First-principles data

At the rev-vdW-DF2 level, deposition of solid Mo from gaseous Mo(CH₂CHCHCH₂)₃ and N₂O by Mo(CH₂CHCHCH₂)₃ + 24 N₂O → Mo + 12 CO₂ + 9 H₂ + 24 N₂, with all other species gaseous (remark: this method missed its lab check, putting depositions too far uphill) shows a reaction energy (electronic) of -54.97 eV, a Gibbs reaction energy at 200 °C, all gases at 1 bar each of -70.93 eV, a Gibbs reaction energy at 300 °C, all gases at 1 bar each of -73.71 eV and a Gibbs reaction energy at 400 °C, all gases at 1 bar each of -76.56 eV.
According to optB88-vdW//rev-vdW-DF2, the reaction RuH2(PF3)4(g) + 1/8 chd(g) → Ru(s) + 4 PF3(g) + 3/4 CH4(g) (chd: 1,3-cyclohexadiene) (remark: this method missed its lab check, putting depositions too far uphill) has a reaction energy (electronic) of 1.29 eV, a Gibbs reaction energy at 200 °C, all gases at 1 bar each of -1.55 eV, a Gibbs reaction energy at 300 °C, all gases at 1 bar each of -2.11 eV and a Gibbs reaction energy at 400 °C, all gases at 1 bar each of -2.66 eV.